First-principles data

- surface reaction HCOOH* → COOH* + H* over Ru(0001) at a Me-amd coverage of 3.1 per nm², 1.59 nm² cell, Me-amd: N,N'-dimethylacetamidinate: harmonic transition-state theory on optB88-vdW//rev-vdW-DF2 (remark: the same calculation in rev-vdW-DF2 missed its lab check on clean surfaces' barriers) log10 of the forward rate constant in s⁻¹ (200 °C) 7.5, log10 of the forward rate constant in s⁻¹ (300 °C) 8.2, log10 of the forward rate constant in s⁻¹ (400 °C) 8.7, log10 of the backward rate constant in s⁻¹ (300 °C, per site at unit coverages) 2.5
- the reaction CO2* → CO* + O* on Ir(211) precovered with 7.3 CO per nm², 1.09 nm² cell: harmonic transition-state theory on RPBE//rev-vdW-DF2 (remark: the layer rearranges into a lower form than its reference; the layer has a lower arrangement that the search missed; the barrier may be too high, as the path starts above the reactants' lowest state; counts from the reactant's rearranged layer; the reactant is unbound in this method, so this means little) log10 of the forward rate constant in s⁻¹ (200 °C) 5.2, log10 of the forward rate constant in s⁻¹ (300 °C) 6.7, log10 of the forward rate constant in s⁻¹ (400 °C) 7.8
- Rh(cod)(Cp)* + O* → Rh(cyclo-CH2CH2CHCHCH2CHCHCH)(Cp)* + OH* step on Rh(100), cod: 1,5-cyclooctadiene: harmonic transition-state theory on optB88-vdW//rev-vdW-DF2 (remark: the same calculation in rev-vdW-DF2 missed its lab check on barriers; a lower path, on which other bonds change too, may exist) log10 of the forward rate constant in s⁻¹ (200 °C, per site at unit coverages) -2.0, log10 of the forward rate constant in s⁻¹ (300 °C, per site at unit coverages) 0.6, log10 of the forward rate constant in s⁻¹ (400 °C, per site at unit coverages) 2.4
- reaction Mo(PhMe)2* + O* → Mo(PhMe)* + cyclo[C(CH3)(O)CHCHCHCHCH]* on Mo(110) precovered with 9.1 O per nm², slab cell with a surface area of 1.75 nm²: harmonic transition-state theory on r2SCAN+rVV10//rev-vdW-DF2 (remark: the same calculation in rev-vdW-DF2 missed its lab check on clean surfaces' barriers; includes a transfer of charge that depends on the cell, and is probably overstated; the path may rise further; only an estimate, as no saddle converged; may be too fast, as any rise to the separated fragments isn't counted) log10 of the forward rate constant in s⁻¹ (200 °C, per site at unit coverages) -13.2, log10 of the forward rate constant in s⁻¹ (300 °C, per site at unit coverages) -8.8, log10 of the forward rate constant in s⁻¹ (400 °C, per site at unit coverages) -5.7